Computed values

Compound  Symmetry  Case  Method  Result
monoclinic intermetallic Mg2Y2Cu  C2/c, No. 15  -  HSE06 hybrid DFT  density of states within about 0.4 eV of the Fermi level 0.649 states/eV per atom
tetragonal intermetallic Y3VPd12  P4/mmm, No. 123  -  r2SCAN meta-GGA  density of states within about 0.4 eV of the Fermi level 0.480 states/eV per atom
orthorhombic Al3NiLuLa2Ge2  Amm2, No. 38  -  DFT (PBEsol)  density of states within about 0.4 eV of the Fermi level 0.459 states/eV per atom; energy of mixing from Lu3NiAl3Ge2 and La3NiAl3Ge2 in the P-62m structure 5.099 meV/atom
monoclinic niobium palladium platinum germanide (Nb4Pd3PtGe4)  Pm, No. 6  -  r²SCAN+SOC  density of states within about 0.4 eV of the Fermi level 0.543 states/eV per atom; energy of mixing from NbPtGe and NbPdGe in the Pnma structure -3.899 meV/atom
monoclinic cobalt zirconium silicide (Co2Zr3Si4)  C2/m, No. 12  Mo incorporated on the Zr sublattice (13-fold site), sublattice concentration 1/9  optB88-vdW  density of states within about 0.4 eV of the Fermi level 0.609 states/eV per atom
tetragonal intermetallic PtNi2Cu3Al6  P4mm, No. 99  Ag incorporated on the Ni sublattice (site 1 of 2), sublattice concentration 1/8  r²SCAN+rVV10  density of states within about 0.4 eV of the Fermi level 0.230 states/eV per atom
orthorhombic tantalum gallium boride (Ta5GaB2)  Fmmm, No. 69  neutral Ga vacancy, simulation box of 32 atoms  vdW-DF-cx  density of states within about 0.4 eV of the Fermi level 0.583 states/eV per atom
monoclinic calcium iridium silicide (Ca3Ir2Si4)  C2/m, No. 12  neutral antisite Ir on the Si sublattice (next to 3 Ir), simulation box of 27 atoms  HISS  density of states within about 0.4 eV of the Fermi level 0.327 states/eV per atom